Calculated properties

formula, symmetry, case, theory, density of states N(E) averaged over approximately EF ± 0.4 eV [states/eV per atom]
Cd3N2 (cadmium nitride), C2/m, fixed Ca3N2 cell, HSEsol, 0.133
LaCr2Si2C, P4/mmm, -, MN15-L, 0.572